DFT results

Within r2SCAN+rVV10, Se₂S (space group P1, No. 1) is found to have a lattice vibrational free energy at 50 K of 28 meV/atom, a lattice vibrational free energy at 100 K of 21 meV/atom, a lattice vibrational free energy at 200 K of -5 meV/atom, a lattice vibrational free energy at 298 K of -42 meV/atom, a lattice vibrational free energy at 600 K of -198 meV/atom and a lattice vibrational free energy at 1000 K of -464 meV/atom.
Ca₂V₂O₇(O₂) (space group C2/c, No. 15) was studied in r²SCAN, where its lattice vibrational free energy at 50 K equals 70 meV/atom, its lattice vibrational free energy at 100 K equals 67 meV/atom, its lattice vibrational free energy at 200 K equals 54 meV/atom, its lattice vibrational free energy at 298 K equals 34 meV/atom, its lattice vibrational free energy at 600 K equals -65 meV/atom and its lattice vibrational free energy at 1000 K equals -250 meV/atom.
Within r2SCAN+U, Cu₂CoF₆ (space group Cc, No. 9) is found to have a lattice vibrational free energy at 50 K of 49 meV/atom, a lattice vibrational free energy at 100 K of 47 meV/atom, a lattice vibrational free energy at 200 K of 34 meV/atom, a lattice vibrational free energy at 298 K of 12 meV/atom, a lattice vibrational free energy at 600 K of -95 meV/atom and a lattice vibrational free energy at 1000 K of -295 meV/atom.
Ca3Sn2S7 (space group P63) was studied in r2SCAN+rVV10, where its lattice vibrational free energy at 50 K equals 37 meV/atom, its lattice vibrational free energy at 100 K equals 33 meV/atom, its lattice vibrational free energy at 200 K equals 16 meV/atom, its lattice vibrational free energy at 298 K equals -10 meV/atom, its lattice vibrational free energy at 600 K equals -135 meV/atom and its lattice vibrational free energy at 1000 K equals -359 meV/atom.
Zn₂PdO₄ (space group P4₁22, No. 91) was studied in r²SCAN, where its lattice vibrational free energy at 50 K equals 66 meV/atom, its lattice vibrational free energy at 100 K equals 65 meV/atom, its lattice vibrational free energy at 200 K equals 56 meV/atom, its lattice vibrational free energy at 298 K equals 40 meV/atom, its lattice vibrational free energy at 600 K equals -44 meV/atom and its lattice vibrational free energy at 1000 K equals -212 meV/atom.
Within r²SCAN, monocelsian (BaAl₂Si₂O₈) is found to have a lattice vibrational free energy at 50 K of 90 meV/atom, a lattice vibrational free energy at 100 K of 88 meV/atom, a lattice vibrational free energy at 200 K of 80 meV/atom, a lattice vibrational free energy at 298 K of 65 meV/atom, a lattice vibrational free energy at 600 K of -10 meV/atom and a lattice vibrational free energy at 1000 K of -163 meV/atom.
Ag₂MgTiS₄ (space group I4̄, No. 82) was studied in r²SCAN, where its lattice vibrational free energy at 50 K equals 36 meV/atom, its lattice vibrational free energy at 100 K equals 30 meV/atom, its lattice vibrational free energy at 200 K equals 9 meV/atom, its lattice vibrational free energy at 298 K equals -22 meV/atom, its lattice vibrational free energy at 600 K equals -158 meV/atom and its lattice vibrational free energy at 1000 K equals -398 meV/atom.
tau-Zr₂Ni₂₁B₆ was studied in r²SCAN, where its lattice vibrational free energy at 50 K equals 50 meV/atom, its lattice vibrational free energy at 100 K equals 48 meV/atom, its lattice vibrational free energy at 200 K equals 37 meV/atom, its lattice vibrational free energy at 298 K equals 17 meV/atom, its lattice vibrational free energy at 600 K equals -84 meV/atom and its lattice vibrational free energy at 1000 K equals -276 meV/atom.